When AlGaCdZnCa (space group No. 5) is calculated with PET-OMat-S (machine-learned potential), the frequency of the highest optical mode at Γ in the computed cell is 259.8 cm^-1 and the mixing energy relative to CaZn₂GaAl and CaCd₂GaAl in the Imm2 structure is 14.27 meV atom⁻¹.